First-principles data

Compound, Space group, Case, Functional, Remark, ¹⁷⁷Hf Fermi contact hyperfine interaction [MHz], ¹⁷⁷Hf anisotropic hyperfine parameter b (A∥ = a + 2b) [MHz]
monoclinic hafnium dioxide, #14, "zirconium replacing hafnium complexed with zirconium replacing hafnium (ZrHf–ZrHf), charge -1, spin 1/2, about C1 symmetry, nucleus: Hf with 7 O at 2.04 to 2.26 Å, 3.56 Å from the atom with the most spin", r²SCAN on HSE06 geometries, hardly checked against measurements for such a metal; the isotropic part lacks core polarization, 6.83, -0.31
ordered Hf₀.₅Zr₀.₅O₂, #7, "titanium replacing hafnium complexed with fluorine replacing oxygen (TiHf–FO), polar orthorhombic phase, Hf and Zr in alternate (001) planes, charge 0, spin 1/2, on the O site with 2 Hf and 1 Zr at a mean 2.11 Å, about C1 symmetry, nucleus: Hf with 7 O at 2.02 to 2.29 Å, 3.72 Å from the atom with the most spin", r²SCAN on HSE06 geometries, hardly checked against measurements for such a metal; the isotropic part lacks core polarization, -1.26, -0.11